First-principles data

- RbEuHgSe3 [Cmcm]: r2SCAN+rVV10 N(E_F) including spin-orbit coupling 0.51 per eV per atom
- Ca2AgAu4Sn3 [P-4m2]: r2SCAN meta-GGA N(E_F) including spin-orbit coupling 0.37 per eV per atom
- BiAs3 [R-3m]: r2SCAN+rVV10 N(E_F) including spin-orbit coupling 0.11 per eV per atom
- Au5Ge2Sb2 [C2/m]: r2SCAN meta-GGA N(E_F) including spin-orbit coupling 0.43 per eV per atom
- IrPd3Pt12 [P4/mmm]: r2SCAN meta-GGA N(E_F) including spin-orbit coupling 1.72 per eV per atom
- ScTiPt2Cu2Al2 [P-4m2]: r2SCAN meta-GGA N(E_F) including spin-orbit coupling 0.47 per eV per atom, E_coh (SOC) 5.05 eV/atom
- Ta5VW6 [Immm]: r2SCAN meta-GGA N(E_F) including spin-orbit coupling 0.80 per eV per atom, E_coh (SOC) 7.38 eV/atom
- Pd2PtSb4 [C2/m]: r2SCAN meta-GGA N(E_F) including spin-orbit coupling 0.36 per eV per atom
- MnAu6Zn5 [P2/m]: r2SCAN meta-GGA N(E_F) including spin-orbit coupling 0.28 per eV per atom
- Ti4Pt2In5 [P2/m]: r2SCAN meta-GGA N(E_F) including spin-orbit coupling 0.35 per eV per atom
- Ni4Pt5 [I4/mmm]: r2SCAN meta-GGA N(E_F) including spin-orbit coupling 1.23 per eV per atom, E_coh (SOC) 4.97 eV/atom
- CaHfTaIr2 [I-4m2]: r2SCAN meta-GGA N(E_F) including spin-orbit coupling 0.56 per eV per atom, E_coh (SOC) 6.41 eV/atom
- Pd7SnBi2P2 [I4/mmm]: r2SCAN meta-GGA N(E_F) including spin-orbit coupling 0.31 per eV per atom
- WFeB2 [Amm2]: r2SCAN meta-GGA N(E_F) including spin-orbit coupling 0.39 per eV per atom, E_coh (SOC) 6.41 eV/atom
- ScHfPt4In2 [P-6m2]: r2SCAN meta-GGA N(E_F) including spin-orbit coupling 0.56 per eV per atom
- PrMn6Sn6 [Immm]: r2SCAN meta-GGA (remark: 4f levels left out) N(E_F) including spin-orbit coupling 0.61 per eV per atom
- SrGaBi2 [P4/nmm]: r2SCAN+rVV10 N(E_F) including spin-orbit coupling 0.34 per eV per atom
- YBi2WO8 [Cmmm]: r2SCAN meta-GGA N(E_F) including spin-orbit coupling 0.29 per eV per atom
- RbNa2Te4 [C2/c]: r2SCAN+rVV10 N(E_F) including spin-orbit coupling 0.35 per eV per atom
- LuAuIn [P-62m]: r2SCAN meta-GGA N(E_F) including spin-orbit coupling 0.29 per eV per atom
- Ba2Ag6ZnSn [R-3m]: r2SCAN meta-GGA N(E_F) including spin-orbit coupling 0.33 per eV per atom
- Ta2V4Ga3C3 [C2/c]: r2SCAN meta-GGA N(E_F) including spin-orbit coupling 0.55 per eV per atom
- TiTa2W5 [I4/mmm]: r2SCAN meta-GGA N(E_F) including spin-orbit coupling 0.85 per eV per atom, E_coh (SOC) 7.26 eV/atom
- Ti8CuBi2 [C2/m]: r2SCAN meta-GGA N(E_F) including spin-orbit coupling 0.69 per eV per atom